Simulation summary

* OTi<sub>3</sub>Zn (No. 221): DFT-r2SCAN V/N 13.7 Å³ per atom
* L10 GaTi (No. 123): DFT (LDA) V/N 14.6 Å³ per atom